With PBE, we obtain for IrAgCdSn (space group P2₁, monoclinic) a shortest Ag–neighbor distance in the first coordination shell of 2.719 Å and a maximum distance from Ag to its first-shell neighbors of 3.395 Å.

With r2SCAN, we obtain for AgPt3Au2 (space group C2) a shortest Ag–neighbor distance in the first coordination shell of 2.820 Å and a maximum distance from Ag to its first-shell neighbors of 2.905 Å.